First-principles data

1. slab model of the monoclinic Hf0.5Zr0.5O2 (010) surface (P21/c, free-standing, 6 cation layers), clean slab, biaxial strain ε = +3%, Hf planes alternating with Zr planes: r2SCAN+rVV10 (remark: not checked against measurements; the k-mesh can miss a band edge) electron affinity (from the bulk band edge, mean of both faces) 3.80 eV
2. slab model of the monoclinic HfO2 (011) surface (P21/c, free-standing, 8 cation layers), 37 Å² surface cell, 5 H2O added to each of the top and bottom faces: r2SCAN+rVV10 (remark: not checked against measurements; some molecules are loosely bound and turn easily; sensitive to the arrangement of H; the k-mesh can miss a band edge) electron affinity (mean of both faces) 1.15 eV